{"formula": "monoclinic ZrAl31Bi16Sb16", "sg": "C2", "case": "(101)-oriented surface", "xc": "r²SCAN+rVV10", "specific surface energy [J m-2]": 0.77}